Simulation summary

compound & system & functional & remark & bottom of the slab's unoccupied states relative to vacuum at the end of the step, with any evolved gas removed [eV] \\
\hline
fluorine-terminated silicon (110) with one Si-F bond per top-layer atom & etch step (*Si)(*SiF)2SiF + H2O(g) + H2O(g) → (*Si)(*SiF)2Si(OH) + HF(g) + H2O(g) (H2O replacing F, with a second H2O as the proton's relay), 1.25 nm² cell & r²SCAN+rVV10 & its k-points omit Γ, so the gap may be too wide & -4.90 \\